Simulation summary

N2O adsorbed on the Ru(0001) surface
functional: rev-vdW-DF2
remark: some starts fell apart, so it may be short-lived
shortest N-Ru distance (adsorbate N, surface Ru): 1.99 Å
shortest O-Ru distance (adsorbate O, surface Ru): 2.07 Å
N–N bond length in the adsorbate: 1.37 Å
internal N-O bond length of the adsorbate: 1.37 Å